DFT results

formula	space group	method	remark	density of states N(E) averaged over approximately EF ± 0.4 eV [states/eV per atom]
In₂Te	No. 164	r2SCAN+SOC	doubtful	0.271
YRuPO	P4/nmm	DFT-PBEsol	-	0.289